Simulation summary

| compound | case | theory | remark | net Cu growth per cycle (400 °C) [atoms/nm²] |
|---|---|---|---|---|
| Cu thermal ALD on the Cu(111) surface with Cu(acac)2 as the precursor and NH$_{3}$ as the co-reactant | doses: 10 Pa for 2 s then 100 Pa for 10 s, with 5 s purges, acac: acetylacetonate | a mean-field microkinetic model on optB88-vdW//rev-vdW-DF2 (worse than guessing on published processes) | this model missed its lab check; the precursor already loosens a ligand as it lands; the model has no sink for the precursor's carbon, so any that stays limits growth; self-limited growth, with solid C favoured | 3.3 |